First-principles data

We ran DFT-PBEsol on Sc5Co4Sb [P4/mmm, tetragonal] (FM spin arrangement) and found that its calculated VBM–CBM gap is 0.0 eV.
When Nb3PdO8 [Cm] is calculated with DFT-HSE06, the calculated VBM–CBM gap is 0.0 eV.